First-principles data

According to DFT-r2SCAN, Rb2Mg5Pb3 in I4/mmm has a NN Mg–Pb separation of 2.95 Å, a minimum Mg–Mg interatomic distance of 3.13 Å and a NN Rb–Pb separation of 3.87 Å.